At the r2SCAN level, Pd$_8$Ag$_2$Al (C2/m, monoclinic) shows a worst-axis resistivity scaling figure of merit ρ$_0$ × λ of 17.3 ×10⁻¹⁶ Ω m².

According to r2SCAN, Y$_6$RuSe$_5$ (C2/m, monoclinic) has a net magnetic moment μ of 0.00 μB per atom.

At the r2SCAN level, MgAg$_6$Sn$_2$ (P4$_2$/mnm, tetragonal) shows a real part of the relative permittivity at 633 nm of -15 and an ε″(633 nm) of 19.

At the r2SCAN level, the 151Eu Mössbauer parameters of EuPd$_2$Sb$_2$ (P4/nmm, tetragonal) shows a δ$_{IS}$ (Eu, rel. to EuF$_3$) of -11.5 mm/s, a nuclear quadrupole coupling constant of europium of 3.12 mm/s, an electric field gradient V$_{zz}$ at Eu of 2.48 ×10²¹ V/m² and an electric field gradient asymmetry η at the europium nucleus of 0.09.

According to r²SCAN+U, Cu3Co3Te2O16 (P1) has a size of the spin moment per cobalt atom with spin-orbit interaction included of 0.11 Bohr magnetons.

At the r2SCAN level, Sc$_2$Co$_3$Ga$_9$ (C2/c, monoclinic) shows a Ga 4p orbital occupancy per atom of 2.2 and a Ga 4p-band center vs. E$_F$ (occupied states) of -3.93 eV.

According to r2SCAN, HfTiPd$_4$Al$_2$ (P$\bar{6}$m2, hexagonal) has an electric field gradient V$_{zz}$ at Hf of -17.7 ×10²¹ V/m², an electric field gradient asymmetry η at the hafnium nucleus of 0.00, a Hf quadrupolar coupling constant C$_Q$ (absolute value) of 1446 MHz, a highest NQR transition frequency for Hf of 310 MHz, an electric field gradient V$_{zz}$ at Ti of -4.92 ×10²¹ V/m² and an electric field gradient asymmetry η at the titanium nucleus of 0.00.

According to r²SCAN+rVV10, Rb2SnBrCl5 (I4mm) has a centre of gravity of the occupied Br 4p states with respect to the top of the valence band of -1.01 eV, a Cl 3p orbital occupancy per atom of 5.5 and a centre of gravity of the occupied Cl 3p states with respect to the top of the valence band of -1.55 eV.

According to r²SCAN+rVV10 shifted to the HSE06 gap, C$_{12}$H$_{11}$CuIN$_3$O (P$\bar{1}$, triclinic) has a RI (long-wavelength limit) of 1.87, an electronic dielectric constant of 3.51, a n(589 nm) of 1.95, a long-wavelength birefringence of 0.152, a birefringence value (Δn) at λ = 589 nm of 0.171 and a V$_d$ of 11.

At the r²SCAN+rVV10 shifted to the HSE06 gap level, Cu(H$_3$PO$_4$)$_2$(H$_2$PO$_4$)$_2$ (P$\bar{1}$, triclinic) shows a refractive index at 13° from [001] at a wavelength of 589 nm of 1.53, a n (λ = 589 nm, E at 44° to b) of 1.56 and a real part of the refractive index at 589 nm with the electric field 40° off the a axis of 1.59.

At the r2SCAN level, Ca$_2$ZnAs$_2$ (Cmc2$_1$, orthorhombic) shows a bulk elastic modulus of 52 GPa.

According to r2SCAN, Ni11As8 (P41212) has a R at λ = 450 nm of 47 %, a R at λ = 550 nm of 54 %, a R at λ = 633 nm of 58 % and a R at λ = 650 nm of 59 %.